[DFT-PBEsol] epsilon-titanium monoxide, +4.5% biaxial strain in the (0001) plane: density of electronic states g(E) within roughly 0.2 eV on either side of the Fermi level = 0.153 states/eV per atom, E(ε) − E(0) = 55.74 meV/atom, mean biaxial stress (tension positive) = 18.86 GPa